First-principles data

Formula & Symmetry & Theory & Result \\
\hline
monoclinic NaPbPdO$_{4}$ & C2/c & r2SCAN meta-GGA & d$_{NN}$(Pd–O) 2.03 Å; d$_{NN}$(Pb–O) 2.16 Å; d$_{NN}$(Na–O) 2.23 Å \\
strontiofluorite (strontium fluoride) & - & r2SCAN meta-GGA & d$_{NN}$(Sr–F) 2.51 Å \\
rhombohedral Y$_{3}$MnAu$_{5}$ & R-3 & r2SCAN meta-GGA & d$_{NN}$(Mn–Au) 2.67 Å; d$_{NN}$(Y–Au) 2.90 Å \\
monoclinic Ca$_{2}$MgPt$_{2}$Ge$_{3}$ & Cm & r2SCAN meta-GGA & d$_{NN}$(Pt–Ge) 2.57 Å; d$_{NN}$(Mg–Pt) 2.66 Å; d$_{NN}$(Ca–Pt) 2.92 Å \\
tetragonal Sc$_{2}$Ru$_{5}$ZnSi$_{2}$ & P4/mbm & r2SCAN meta-GGA & d$_{NN}$(Ru–Si) 2.34 Å; d$_{NN}$(Ru–Zn) 2.61 Å; d$_{NN}$(Sc–Si) 2.69 Å \\
tetragonal LaCuIn$_{2}$ & I4/mmm & r2SCAN meta-GGA & d$_{NN}$(Cu–In) 2.88 Å; d$_{NN}$(La–Cu) 2.99 Å; d$_{NN}$(La–In) 3.36 Å \\
NaAg2PtBr8 & P2/m & r²SCAN+rVV10 & d$_{NN}$(Pt–Br) 2.48 Å; d$_{NN}$(Ag–Br) 2.66 Å; d$_{NN}$(Na–Br) 2.90 Å \\
tetragonal MgXe$_{2}$ & P4/nmm & r²SCAN+rVV10 & first-neighbor distance r(Mg–Mg) 3.07 Å; first-neighbor distance r(Xe–Xe) 3.94 Å \\
monoclinic Rb$_{2}$K$_{3}$InBr$_{6}$ & C2/m & r²SCAN+rVV10 & d$_{NN}$(K–Br) 3.25 Å; d$_{NN}$(In–Br) 3.33 Å; d$_{NN}$(Rb–Br) 3.37 Å \\
tetragonal Y$_{3}$Mg & P4/mmm & r2SCAN meta-GGA & d$_{NN}$(Y–Mg) 3.29 Å; first-neighbor distance r(Y–Y) 3.61 Å \\
Ba12SrCa3 & P4/mmm & r2SCAN meta-GGA & first-neighbor distance r(Ba–Ba) 4.29 Å; d$_{NN}$(Ba–Ca) 4.30 Å; d$_{NN}$(Ba–Sr) 4.37 Å \\
LaZnFe2O6 & Pm & r²SCAN+U & d$_{NN}$(Fe–O) 1.82 Å; d$_{NN}$(Zn–O) 1.95 Å; d$_{NN}$(La–O) 2.33 Å \\
TaNb6Rh & Amm2 & r2SCAN meta-GGA & d$_{NN}$(Ta–Rh) 2.77 Å; first-neighbor distance r(Nb–Nb) 2.82 Å \\
tetragonal BaAu$_{4}$Ge$_{3}$ & P4/mmm & r2SCAN meta-GGA & d$_{NN}$(Au–Ge) 2.63 Å; d$_{NN}$(Ba–Au) 3.48 Å \\
Sc2GaS4 & Fd-3m & r2SCAN meta-GGA & d$_{NN}$(Ga–S) 2.32 Å; d$_{NN}$(Sc–S) 2.59 Å \\
trigonal Rb$_{3}$BiNp$_{2}$O$_{9}$ & P-3m1 & r²SCAN+U & d$_{NN}$(Np–O) 2.02 Å; d$_{NN}$(Bi–O) 2.34 Å; d$_{NN}$(Rb–O) 3.04 Å \\
orthorhombic Y$_{2}$AgSi$_{3}$ & Fmmm & r2SCAN meta-GGA & first-neighbor distance r(Si–Si) 2.33 Å; d$_{NN}$(Ag–Si) 2.40 Å; d$_{NN}$(Y–Si) 3.06 Å; d$_{NN}$(Y–Ag) 3.13 Å \\
rhombohedral Na$_{3}$GaNp$_{3}$S$_{8}$ & R-3m & r2SCAN meta-GGA & d$_{NN}$(Ga–S) 2.54 Å; d$_{NN}$(Np–S) 2.76 Å; d$_{NN}$(Na–S) 2.90 Å \\
trigonal Rb$_{3}$LiCu$_{2}$F$_{9}$ & P-3m1 & r2SCAN meta-GGA & d$_{NN}$(Cu–F) 1.93 Å; d$_{NN}$(Li–F) 2.14 Å; d$_{NN}$(Rb–F) 2.83 Å \\
K$_2$O$_4$PdPt & Amm2 & r2SCAN meta-GGA & d$_{NN}$(Pt–O) 1.95 Å; d$_{NN}$(Pd–O) 1.98 Å; d$_{NN}$(K–O) 2.66 Å \\
hexagonal ZrOsAs & P-62m & r2SCAN meta-GGA & d$_{NN}$(Os–As) 2.53 Å; d$_{NN}$(Zr–As) 2.76 Å \\
tetragonal YIn$_{2}$Al & P4/mmm & r2SCAN meta-GGA & first-neighbor distance r(In–In) 3.17 Å; d$_{NN}$(Y–Al) 3.17 Å \\
hexagonal LiBaMnH$_{6}$ & P-6m2 & r2SCAN meta-GGA & d$_{NN}$(Mn–H) 1.66 Å; d$_{NN}$(Li–H) 1.88 Å; d$_{NN}$(Ba–H) 2.80 Å \\
tetragonal BaCu$_{4}$SbP$_{2}$ & P4/mmm & r2SCAN meta-GGA & d$_{NN}$(Cu–P) 2.28 Å; d$_{NN}$(Cu–Sb) 2.67 Å; d$_{NN}$(Ba–P) 3.39 Å \\
cubic FeZn$_{7}$ & Fm-3m & r2SCAN meta-GGA & d$_{NN}$(Fe–Zn) 2.68 Å; first-neighbor distance r(Zn–Zn) 2.68 Å \\
monoclinic RbCrPuO$_{6}$ & P2$_{1}$ & r²SCAN+U & d$_{NN}$(Cr–O) 1.63 Å; d$_{NN}$(Pu–O) 1.78 Å; d$_{NN}$(Rb–O) 2.78 Å \\
I$_4$PuRb & C2/m & r²SCAN+rVV10 & d$_{NN}$(Pu–I) 3.05 Å; d$_{NN}$(Rb–I) 3.64 Å \\
monoclinic Zr$_{4}$Fe$_{2}$Ga$_{5}$ & P2/m & r2SCAN meta-GGA & first-neighbor distance r(Fe–Fe) 2.30 Å; d$_{NN}$(Fe–Ga) 2.62 Å; first-neighbor distance r(Ga–Ga) 2.64 Å; d$_{NN}$(Zr–Fe) 2.68 Å \\
triclinic Li$_{4}$FeSbTe$_{2}$O$_{12}$ & P1 & r²SCAN+U & d$_{NN}$(Te–O) 1.86 Å; d$_{NN}$(Li–O) 1.90 Å; d$_{NN}$(Fe–O) 1.95 Å; d$_{NN}$(Sb–O) 1.95 Å \\
LiMgPdSn-type MnCoNiAl & - & r2SCAN meta-GGA & d$_{NN}$(Co–Al) 2.48 Å; d$_{NN}$(Mn–Co) 2.48 Å; d$_{NN}$(Mn–Ni) 2.48 Å \\
ZrTiCr4 & F-43m & r2SCAN meta-GGA & first-neighbor distance r(Cr–Cr) 2.51 Å; d$_{NN}$(Ti–Cr) 2.95 Å; d$_{NN}$(Zr–Cr) 2.95 Å \\
triclinic C$_{4}$H$_{14}$N$_{2}$O$_{7}$S$_{2}$Zn & P-1 & r²SCAN+rVV10 & d$_{NN}$(H–O) 0.98 Å; d$_{NN}$(N–H) 1.03 Å; d$_{NN}$(H–C) 1.09 Å; d$_{NN}$(O–S) 1.50 Å; d$_{NN}$(Zn–O) 1.95 Å \\